{"compound": "SRO (SrRuO3)", "space_group": "P4/mbm, no. 127", "method": "PBE", "formation energy [eV per atom]": -1.9}